First-principles data

Ba4TeSI2 (space group Imma) / PBEsol / density of states within about 0.4 eV of the Fermi level: 0.440 states/eV per atom / energy relative to the P2/m order: 4.566 meV/atom
VZr2HfN4 (space group C2) / PBEsol / density of states within about 0.4 eV of the Fermi level: 0.443 states/eV per atom / spin polarisation near the Fermi level: 19.26 % / largest spin moment on one atom: 1.020 μB